HSE06 predicts that CsSrBi (P4/nmm, tetragonal) (at 2 GPa) has a calculated direct band gap of 1.631 eV and a 50th-percentile optical transition energy of 3.981 eV.

DD-RSH-CAM predicts that CsPbBr$_3$ (R$\bar{3}$c, rhombohedral) has a calculated direct band gap of 3.402 eV.

rSCAN predicts that Rb$_2$CaPbBr$_6$ (Fm$\bar{3}$m, cubic) has a calculated direct band gap of 4.161 eV.

evGW0@r²SCAN gives MgZnSeTe (R3m, rhombohedral) a calculated direct band gap of 2.095 eV.